Compound & Theory & Remark & Harmonic free energy of adsorption at 10 Pa (200 °C) [eV] & Harmonic free energy of adsorption at 10 Pa (300 °C) [eV] & Harmonic free energy of adsorption at 10 Pa (400 °C) [eV] \\
\hline
cyclo[C(CH2CH3)CH2CH2CH2CH2CH] adsorbed on Ru(0001) & rev-vdW-DF2 & this method missed its lab check on binding energies & -0.26 & 0.03 & 0.31 \\
SiI3N(CH3)2 adsorbed on Si-terminated ZrSi2(021) (axes c < a < b) & rev-vdW-DF2 & this method missed its lab check on binding energies; some starts fell apart, so it may be short-lived & 0.37 & 0.65 & 0.94 \\
CH$_3$ bound to the Si-terminated (210) face of HfSi (unit cell with b < c < a) & rev-vdW-DF2 & this method missed its lab check on binding energies & -0.70 & -0.45 & -0.20 \\
Al(CH$_3$)$_3$(ads) on CoAl(110) with Al/Co termination & r²SCAN+rVV10//rev-vdW-DF2 & the same calculation in rev-vdW-DF2 missed its lab check on binding energies; some starts fell apart, so it may be short-lived; the slab's lower magnetic state isn't used & -0.26 & 0.03 & 0.32 \\